Computed values

With HSE, we obtain for CdCN2(110) (I-42d) (6.9 Å film) a computed E_gap of 3.82 eV.